Computed values

r²SCAN+rVV10 gives orthorhombic ZrScAgSe4 (Imma) (at 300 K) a κ_lat of 1.9 W/(m·K), a lattice thermal conductivity κ_l in the absence of isotopic disorder of 1.9 W/(m·K), a polycrystalline lattice thermal conductivity (100 nm grain size) of 1.3 W/(m·K), a lattice thermal diffusivity (D_lat) of 1.2 mm²/s, a volumetric specific heat at constant volume of 1.58 MJ/(m³ K) and a C_v-weighted anharmonic phonon linewidth as % of frequency of 3.1. r²SCAN predicts that SmOCl (P4/nmm) (at 300 K) has a κ_lat (a axis) of 7.8 W/(m·K), a LTC along the b-axis of 7.8 W/(m·K) and a lattice part of the thermal conductivity along c of 1.9 W/(m·K).